{"formula": "TaNbMo2C2", "sg": "P3m1", "case": "W substituting for Ta, 1 in 4", "xc": "LDA", "density of states within about 0.4 eV of the Fermi level [states/eV per atom]": 0.400}
{"formula": "Mg2AgAlTe4", "sg": "I-42m", "case": "point defect Cd_Al, 1 in 5", "xc": "HSE06", "remark": "doubtful: it includes the strain energy of another functional's geometry", "substitution energy [eV]": 1.54}
{"formula": "Ga5AlP2Sb4", "sg": "P1", "case": "neutral Ga vacancy (site 3 of 3), 24-atom cell", "xc": "r2SCAN", "mean outward shift of the defect site's first shell of neighbours [Å]": -0.213, "largest shift of a host atom [Å]": 0.380}
{"formula": "ordered YHf0.5Zr0.5N2", "sg": "P2/m", "xc": "r2SCAN", "lattice constant a [Å]": 5.737, "lattice constant b [Å]": 3.311, "lattice constant c [Å]": 5.804}
{"formula": "TiIr8", "sg": "I4/mmm", "xc": "PBEsol", "volume [Å³ per atom]": 14.1}
{"formula": "GaP (gallium phosphide)", "sg": "R-3m", "case": "neutral point defect Va_P, 28-atom cell, P-rich", "xc": "r2SCAN", "formation energy [eV]": 3.00}
{"formula": "Y5ZrSb6", "sg": "C2/m", "case": "neutral point defect Va_Sb (site 2 of 2), 36-atom cell", "xc": "r2SCAN", "mean outward shift of the defect site's first shell of neighbours [Å]": 0.042, "largest shift of a host atom [Å]": 0.164}
{"formula": "Sr3SiO5 (tristrontium silicate)", "sg": "P4/ncc", "xc": "HSE06", "remark": "doubtful: it includes the strain energy of another functional's geometry", "formation energy [eV per atom]": -3.03}
{"formula": "HfAu5", "sg": "Cmmm", "case": "(010) surface, 12.0 Å film", "xc": "r²SCAN+D3(BJ)", "density of states within about 0.2 eV of the Fermi level [states/eV per atom]": 0.482}
{"formula": "Ga3BN2As2", "sg": "Cm", "case": "neutral point defect As_i, 32-atom cell, from the pure elements", "xc": "HSE06", "remark": "doubtful: it includes the strain energy of another functional's geometry", "formation energy [eV]": 3.37}
{"formula": "rock-salt TmAs", "sg": "Fm-3m", "case": "(110) surface, 6.1 Å film", "xc": "LDA", "magnetic moment [μB per atom]": 0.74}
{"formula": "YSc2N3", "sg": "P4/nmm", "xc": "PBEsol", "shear modulus (Hill average) [GPa]": 144.8, "Young's modulus (Hill average) [GPa]": 346.6, "elastic constant C11 [GPa]": 382.3, "elastic constant C12 [GPa]": 92.97, "elastic constant C13 [GPa]": 93.53, "elastic constant C33 [GPa]": 386.9}